Ba6Mg5Ag (Cmmm), (010) surface, 9.0 Å film; HISS (remark: doubtful); density of states within about 0.2 eV of the Fermi level 1.007 states/eV per atom
Si2 Ta1 Ti2 (P4/mbm); r2SCAN meta-GGA; density of states within about 0.2 eV of the Fermi level 0.407 states/eV per atom
Al3 Au1 Ru2, (110)-cut slab, roughly 11 angstroms thick, using the ordered phase's crystallographic axes; DFT (PBEsol); density of states within about 0.2 eV of the Fermi level 0.358 states/eV per atom
Al1 Cu4 Ti2 W1(100) (P2₁/m), 11.6 Å thick; rev-vdW-DF2; density of states within about 0.2 eV of the Fermi level 0.927 states/eV per atom
Ca1 F6 In1(001) (Fm3̄m), 4.3 Å thick; HSE06 hybrid DFT; density of states within about 0.2 eV of the Fermi level 0.678 states/eV per atom
Hf3Rh2CuGaAl2 (Amm2), (010) surface, 18.5 Å film; HISS (remark: doubtful); density of states within about 0.2 eV of the Fermi level 0.279 states/eV per atom
Fe1 Ni5(110) (P4/mmm), 5.2 Å thick; r2SCAN+rVV10; density of states within about 0.2 eV of the Fermi level 1.121 states/eV per atom; spin polarisation near the Fermi level -74.13 %; largest spin moment on one atom 3.307 μB
Au1 In1 Mg1(110) (F4̄3m), 9.1 Å thick; DFT-LDA; density of states within about 0.2 eV of the Fermi level 0.382 states/eV per atom